Computed values

Within LAK with a full core hole on r2SCAN geometries, an O atom (neighbours Zn at 1.88 Å (which has 3 O), Ga at 1.90 Å (4 O), Zn at 1.99 Å (4 O), In at 2.21 Å (6 O)) in a-InGaZnO₄ at a low density of 5.53 g/cm³ (defect-free, quenched sample 5, 1 eV broadening, energy scale calibrated to ZnO's measured peak) (remark: such values missed their lab check; a learned potential made the glass) is found to have an O K-edge onset energy (σ = 0.25 Mb) of 532.46 eV, a spectral centroid E_c of the oxygen K-edge absorption in the range 528 to 548 eV of 538.70 eV, an O K-edge NEXAFS peak position (1st of 4) of 535.2 eV, a photon energy of O K-edge absorption peak 2 of 4 of 538.2 eV, an energy of the 3rd of 4 peaks in the O K-edge XAS spectrum of 540.8 eV and a position of the 4th of 4 absorption peaks at the O K edge of 545.9 eV.